DFT results

| crystal | symmetry | system | method | lowest optical phonon at the zone centre (negative if imaginary) [cm⁻¹] |
|---|---|---|---|---|
| LiAgCl₂ | P3m1 | - | PET-OMat-S (machine-learned potential) | 42.22 |
| ordered Ba₀.₅Sr₀.₅Ga₂ | Pmmm | at the lattice parameters of BaCaGa₄ | MACE-MPA-0 (machine-learned potential) | 78.38 |
| L12 TiCo3 | Pm-3m | - | PBE | 195.1 |
| ordered Sn₀.₅Ge₀.₅O₂ | Cmmm | uniaxial strain ∥ [100]: +3% | LDA | 120.0 |